Computed values

We ran SOGGA on a sheet of Hf2Zr2VSe10 in C2/m (1 layer) and found that its net magnetization is 0.1 μ_B/atom.